Calculated properties

crystal & space group & case & theory & remark & result \\
\hline
CdSbO2Cl & P21/m, no. 11 & (010)-oriented surface, d_slab = 8.0 Å & DFT (PBEsol) & - & ionisation energy 6.07 eV \\
Ti3WAl2 & P4/mmm, no. 123 & point defect Cr_W, on 1 of 4 sublattice sites & optB88-vdW & doubtful: it includes the strain energy of another functional's geometry & substitution energy 0.21 eV \\